Calculated properties

Task: estimate the r²SCAN result for tetragonal KHI₂ (No. 140).
Answer: hole mass (harmonic mean over directions) 0.789 m_e, shear modulus (Hill average) 6.04 GPa, Young's modulus (Hill average) 15.34 GPa, elastic constant C11 23.22 GPa, elastic constant C12 11.78 GPa and elastic constant C13 5.55 GPa

Task: estimate the rVV10 result for a sheet of TiSn4Se10 (C2/m) (2 layers).
Answer: work function 5.88 eV

Task: estimate the PET-OMat-S (machine-learned potential) result for tetragonal SrRh₂SiGe (No. 129).
Answer: volume 18.5 Å³/atom

Task: estimate the PBEsol result for rhombohedral Sn₂La₃BiPb₂O₁₂ (No. 146).
Answer: density 7.727 g/cm³, mean distance to the nearest neighbour 2.174 Å, lattice constant a 5.914 Å, lattice constant c 31.28 Å, mean distance from Bi to its 3 nearest neighbours 2.324 Å and mean distance from La to its 3 nearest neighbours 2.389 Å

Q: What does HSE06 give for a (110) thin film of Tl₅BiTe₄ (thickness: approx. 9 Å, indexing: ordered cell, substitution: Ag for outermost Tl)?
A: The ionization energy is 5.02 eV.

Task: estimate the r²SCAN+rVV10 result for Zr2Sn3MoSe12 (P312) (remark: doubtful: it includes the strain energy of another functional's geometry).
Answer: energy of mixing from ZrSn2Se6 and ZrMo2Se6 in the P-31c structure 16.00 meV/atom

Q: What does mBEEF give for the neutral Pt self-interstitial (Ptᵢ) in trigonal HfPt₄Se₁₀ (No. 164) (45-atom cell, chemical potentials of the pure elements) (remark: doubtful: it includes the strain energy of another functional's geometry)?
A: The formation energy is 1.03 eV.

Task: estimate the PBEsol result for the (0 1 0) surface plane of orthorhombic TiW₂NbO₈ (No. 35) (3.4 Å thick film).
Answer: surface energy 1.26 J/m2

Task: estimate the PET-MAD-S 1.6+D3(BJ) (machine-learned potential) result for an isolated sheet of trigonal GeBiTe₃ (No. 162) (4L).
Answer: cleavage energy 0.30 J/m2

Q: What does r²SCAN give for a neutral Ti-site vacancy (VTi) (site 1 of 2) in tetragonal Ti₂Co₂Cu₂GaAl (No. 115) (32 atoms per supercell)?
A: The mean outward shift of the defect site's first shell of neighbours is -0.417 Å and the largest shift of a host atom is 0.922 Å.

Q: What does PET-OMAD-S (machine-learned potential) give for Nb5Pd4Au (P4/mmm)?
A: The volume is 15.9 Å³/atom.

Task: estimate the HSE06 result for a neutral Lu-site vacancy (VLu) (site 2 of 2) in rhombohedral YLu₂ScO₆ (No. 146) (30-atom cell, chemical potentials of the pure elements) (remark: doubtful: it includes the strain energy of another functional's geometry).
Answer: formation energy 14.97 eV

Task: estimate the r²SCAN+D3(BJ) result for monoclinic W₂STe₃ (No. 6).
Answer: mean spacing of the layers 7.088 Å

Q: What does Stillinger-Weber (force field) give for the (0 1 0) surface plane of monoclinic Cd₂HgSeTe₂ (No. 8) (9.0 Å thick film)?
A: The surface energy is 0.57 J/m2.

Q: What does PBEsol give for a Br atom occupying a Se lattice site (BrSe) in monoclinic Bi₃Te₂Se₂ (No. 12) (16.7% Br substitution)?
A: The lattice constant a is 14.10 Å, the lattice constant b is 4.422 Å, the lattice constant c is 7.356 Å, the mean distance from the doped site to its 5 nearest neighbours is 3.181 Å and the change in volume per atom is 1.308 %.

Q: What does HSE06 give for a neutral B vacancy (8-fold site) in ScRh3B4 (P63/m) (32-atom cell)?
A: The density of states within about 0.4 eV of the Fermi level is 0.198 states/eV per atom.